Within r²SCAN, Te_Mo at the unstable stacking fault along the 1/2[11-1] slip path on (112) in molybdenum in Im-3m, no. 229 is found to have a Bader charge of Te (on the site nearest the fault plane) of -0.66 e, a distance from Te to its nearest atom (on the site nearest the fault plane) of 2.761 Å, a Bader charge of Te (far from the fault) of -0.69 e, a distance from Te to its nearest atom (far from the fault) of 2.786 Å and a relaxation volume (far from the fault) of 3.8 Å³.